First-principles data

At the rSCAN level, Ga6SbPTe4 in C2/m (remark: doubtful: it includes the strain energy of another functional's geometry) shows an energy of formation of -0.14 eV/atom. According to SevenNet-l3i5 (machine-learned potential), Co2PtNi in P4/mmm has an energy of formation of -0.09 eV/atom.